ScInAl2N4 (space group P-4m2), at 5 GPa by SevenNet-0 (machine-learned potential) (remark: without LO-TO splitting) -> highest phonon wavenumber at q = 0 (without LO–TO splitting) 724 cm-1
rock salt SrO, at 16 GPa by LDA (VWN) (remark: doubtful) -> hole effective mass (harmonic mean over directions) 0.912 m₀
Mo2ReSSe5 (space group #8) by r2SCAN+D3(BJ) -> cell parameter a 5.673 Å, b-axis lattice constant 9.792 Å, cell length c 6.686 Å, density ρ 7.489 g/cc, average nearest-neighbour interatomic distance 2.454 Å, conventional unit-cell parameter β 106.0 degrees
intermetallic CuRh4Ti5 (space group #123) by r2SCAN -> density ρ 8.101 g/cc, average nearest-neighbour interatomic distance 2.658 Å, cell parameter a 3.101 Å, cell length c 15.23 Å, ⟨d_NN⟩ (Cu site, 8-fold coordination) 2.651 Å
InGaPSb (space group Pmm2), +3% biaxial strain in the (100) plane by r2SCAN -> cell volume per atom 28.4 Å³ per atom
RbMgSbI6 (space group #149) by PET-OMAD-S (machine-learned potential) -> cell volume per atom 45.1 Å³ per atom
intermetallic PtPdSn4 (space group #123) by r2SCAN -> lowest ω_opt(Γ) (< 0 if imaginary) 66.68 cm-1
Cs2PoBr5Cl (space group #107) by r2SCAN+rVV10 (remark: doubtful: it includes the strain energy of another functional's geometry) -> energy relative to the composition-weighted average of Cs2PoBr6 and Cs2PoCl6 in their Fm-3m forms 2.983 meV atom⁻¹
Y2Se2S (space group #2) by r2SCAN+D3(BJ) (remark: doubtful: it includes the strain energy of another functional's geometry) -> energy relative to the composition-weighted average of Y2Se3 and Y2S3 in their C2/m forms -1.744 meV atom⁻¹
intermetallic HfZrW4 (space group #216) by r2SCAN -> cell parameter a 7.608 Å, density ρ 15.16 g/cc, average nearest-neighbour interatomic distance 2.844 Å
In2Ga2PSb3 (space group P3m1), -0.8% uniaxial strain along [0001] by r2SCAN -> cell volume per atom 29.6 Å³ per atom
intermetallic TaAu3 (space group #123) by r2SCAN -> DOS near E_F (about ±0.2 eV) 0.514 states/eV per atom, average Fermi velocity 6.795 10⁵ m/s, direction-averaged Drude plasma frequency 6.530 eV, free-carrier plasma energy in the ab plane 7.112 eV, Drude plasma energy ħω_p along the c axis 5.176 eV, ρ × λ (directional average) 9.049 10⁻¹⁶ Ω m²
ZrTiV2Si2 (space group P4mm) by PBEsol -> DOS near E_F (about ±0.2 eV) 0.503 states/eV per atom, elastic stiffness constant C11 189.4 GPa, elastic stiffness constant C12 205.2 GPa, elastic stiffness constant C13 92.40 GPa, elastic stiffness constant C33 344.6 GPa, elastic stiffness constant C44 101.8 GPa
Ti2ZrS5Se (space group #156) by rVV10 -> ΔE_f -1.45 eV/atom
Cu2CdSiSe2Te2 (space group #42) by PBEsol -> cell volume per atom 24.5 Å³ per atom
SrInO6I (space group P312) by PBEsol -> ΔE_f -1.48 eV/atom